Computed values

Formula & Symmetry & experiment & Functional & Result \\
\hline
monoclinic CaBiO2Cl & P21/m, no. 11 & - & r2SCAN shifted to the HSE06 gap & refractive index at 589 nm for light polarized almost perpendicular to the bc plane 1.94; n (E ∥ b, λ = 589 nm) 2.03; refractive index at 589 nm at 3° to the c axis 2.04 \\
defect chalcopyrite mercury selenogallate & - & - & r2SCAN+rVV10 shifted to the HSE06 gap & refractive index at 589 nm (E ⊥ c) 3.10; refractive index along the c axis at 589 nm 3.07 \\
PaUO4 & I41/amd & - & r2SCAN+U shifted to the HSE06 gap & refractive index at 589 nm (E ⊥ c) 0.34; refractive index along the c axis at 589 nm 1.14 \\
tetragonal Rb2RuCl5F & I4mm, no. 107 & - & r2SCAN+rVV10 shifted to the HSE06 gap & refractive index at 589 nm (E ⊥ c) 1.92; refractive index along the c axis at 589 nm 1.91 \\
CsLiTiF6 & Pbcn & - & r2SCAN shifted to the HSE06 gap & index of refraction along a at a wavelength of 589 nm 1.54; n (E ∥ b, λ = 589 nm) 1.53; refractive index along the c axis at 589 nm 1.52 \\
monoclinic Rb3YAc2S6 & C2/m, no. 12 & - & r2SCAN+rVV10 shifted to the HSE06 gap & refractive index at 589 nm normal to the ab plane 2.10; n (E ∥ b, λ = 589 nm) 2.20; index of refraction along a at a wavelength of 589 nm 2.20 \\
trigonal OsTc2O8 & P-3m1, no. 164 & - & r2SCAN+rVV10 shifted to the HSE06 gap & refractive index at 589 nm (E ⊥ c) 1.70; refractive index along the c axis at 589 nm 3.51 \\
triclinic C14H11Cl3N4O2 & P-1, no. 2 & - & r2SCAN+rVV10 shifted to the HSE06 gap & refractive index at 589 nm in a direction 35° from the b axis 1.72; refractive index at 589 nm at 9° to the c axis 1.81; principal refractive index at 589 nm (29° from a) 2.00 \\
Sr2TaMoO6 & I4/m & - & r2SCAN+U shifted to the HSE06 gap & refractive index at 589 nm (E ⊥ c) 2.39; refractive index along the c axis at 589 nm 2.48 \\
RbMnPS4 & I4/mcm & - & r2SCAN+rVV10 shifted to the HSE06 gap & refractive index at 589 nm (E ⊥ c) 1.90; refractive index along the c axis at 589 nm 2.13 \\
monoclinic GeIrTe & P21/c, no. 14 & - & r2SCAN shifted to the HSE06 gap & refractive index at 589 nm at 31° to the c axis 4.70; principal refractive index at 589 nm (56° from a) 4.81; n (E ∥ b, λ = 589 nm) 5.41 \\
LiMnP2S6 & C2/c & - & r2SCAN+rVV10 shifted to the HSE06 gap & refractive index at 589 nm at 32° to the c axis 2.44; principal refractive index at 589 nm (30° from a) 2.83; refractive index at 589 nm in a direction 3° from the b axis 3.45 \\
CmTeF & P4/nmm & - & r2SCAN shifted to the HSE06 gap & refractive index at 589 nm (E ⊥ c) 3.52; refractive index along the c axis at 589 nm 3.21 \\
monoclinic CsU(PO4)2 & C2/m, no. 12 & - & r2SCAN+U shifted to the HSE06 gap & principal refractive index at 589 nm (26° from a) 1.69; n (E ∥ b, λ = 589 nm) 1.70; refractive index at 589 nm at 23° to the c axis 1.71 \\
monoclinic BaHI2 & C2/m, no. 12 & - & r2SCAN+rVV10 shifted to the HSE06 gap & refractive index at 589 nm for light polarized almost perpendicular to the bc plane 1.88; n (E ∥ b, λ = 589 nm) 1.93; refractive index at 589 nm at 5° to the c axis 1.94 \\
hexagonal barium dibromide & - & BaBr2 (Pnma): refractive index = 1.793 (at 589 nm); BaBr2 (orthorhombic, Pnma): refractive index = 1.75 (at 589 nm) & r2SCAN+rVV10 shifted to the HSE06 gap & refractive index at 589 nm (E ⊥ c) 1.93; refractive index along the c axis at 589 nm 1.90 \\